First-principles data

According to r2SCAN, the Mössbauer hyperfine parameters of 121Sb in Ni1 Pd3 Sb2 in Cmc2_1 has an average isomer shift relative to InSb of 1.39 mm/s.

According to r2SCAN, the Mössbauer hyperfine parameters of 121Sb in Ca2 Pd4 Sb3 Sn1 in P-4m2 has an average isomer shift relative to InSb of 1.03 mm/s.

According to r2SCAN+rVV10, the 121Sb Mössbauer spectrum of Ba2Au3GaSb4 in P-4m2 has an average isomer shift relative to InSb of -0.62 mm/s.

According to r2SCAN, the 121Sb Mössbauer spectrum of Nb12SnSb3 in Pmmm has an average isomer shift relative to InSb of 3.27 mm/s.

According to r2SCAN, the Mössbauer hyperfine parameters of 121Sb in La2 Pt1 Rh4 Sb3 in P-4m2 has an average isomer shift relative to InSb of 1.62 mm/s.

According to r2SCAN, the 121Sb Mössbauer spectrum of HfSb2 in Pnnm has an average isomer shift relative to InSb of -0.22 mm/s.

At the r2SCAN level, the Mössbauer hyperfine parameters of 121Sb in Cr1 Ni3 Sb4 in P-3m1 shows an average isomer shift relative to InSb of 0.53 mm/s.

According to r2SCAN+rVV10, the 121Sb Mössbauer spectrum of La6Sb3As2Te in C2/m has an average isomer shift relative to InSb of 1.09 mm/s.